hexagonal NbSi2: theory against experiment

Superconducting temperature: calculated: r²SCAN, by Allen and Dynes formula 0.25 K; r²SCAN, by McMillan's formula 0.25 K; r²SCAN 0.22 K | measured: 0.13 K
Lattice constant c: calculated: r²SCAN 6.578 Å; GGA-PBEsol 6.568 Å; GGA-PBE 6.611 Å | measured: 6.59 Å (C40); 6.576 Å (CrSi2 type (C40), X-ray diffraction); 6.583 Å (hexagonal, powder, X-ray diffraction)
Density: calculated: r²SCAN 5.67 g/cm³; GGA-PBE 5.599 g/cm³; GGA-PBEsol 5.739 g/cm³ | measured: 5.7 g/cm³ (X-ray); 5.66 g/cm³ (C40); 5.72 g/cm³; 5.45 g/cm³ (pycnometric, pycnometry)